With r²SCAN on HSE06 geometries, we obtain for Na_Al in w-AlN (charge -1, spin 1/2, about Cs symmetry, nucleus: N with 3 Al at 1.88 to 1.91 Å and 1 Na at 2.22 Å, with the most spin) (remark: in a test radical the isotropic part was over 25% off the all-electron value) a ¹⁴N Fermi contact hyperfine constant of 40.4 MHz and a ¹⁴N anisotropic hyperfine constant b (A∥ = a + 2b) of 33.5 MHz.